FeCoZnSi (F-43m, #216) by PBE → density of states at the Fermi level 1.210 states/eV per atom, mean Fermi velocity 2.053 10⁵ m/s, spin polarisation near the Fermi level -71.13 %, largest spin moment on one atom 2.445 μB